First-principles data

Task: estimate the r2SCAN meta-GGA result for AgCuLa2Ca2P4 [Cm].
Answer: crystal density 4.427 g/cm3, average nearest-neighbor distance 2.707 angstrom, length of lattice vector a 17.14 angstrom, cell length b 4.270 angstrom, cell parameter along the c axis 7.415 angstrom and β angle of the conventional unit cell 115.5 deg

Q: What does r2SCAN meta-GGA give for Sc2Te2O6ClF [Pm]?
A: The crystal density is 3.917 g/cm3, the average nearest-neighbor distance is 1.943 angstrom, the length of lattice vector a is 4.975 angstrom, the cell length b is 6.650 angstrom, the cell parameter along the c axis is 6.407 angstrom and the β angle of the conventional unit cell is 97.71 deg.

Q: What does r2SCAN meta-GGA give for Al2NiRu2Ti [Cmmm]?
A: The crystal density is 7.614 g/cm3, the average nearest-neighbor distance is 2.537 angstrom, the length of lattice vector a is 4.207 angstrom, the cell length b is 12.30 angstrom, the cell parameter along the c axis is 3.056 angstrom and the mean distance between the nickel site and the 8 closest atoms is 2.571 angstrom.

Task: estimate the r2SCAN meta-GGA result for Zn4Ni3Hf [I4/mmm].
Answer: crystal density 9.523 g/cm3, average nearest-neighbor distance 2.563 angstrom, length of lattice vector a 5.127 angstrom, cell parameter along the c axis 8.175 angstrom and mean distance between the nickel site and the 12 closest atoms 2.676 angstrom